DFT results

Formula & Space group & Theory & Remark & Result \\
\hline
Al3 Cu1 N5 P1(151) slab & C222$_1$ & r2SCAN & may be polar & surface formation energy 2.6 J/m² \\
Cs1 In1 Sb1 Te1 & C2/c & r2SCAN+rVV10 & - & calculated minimum direct energy gap 0.47 eV \\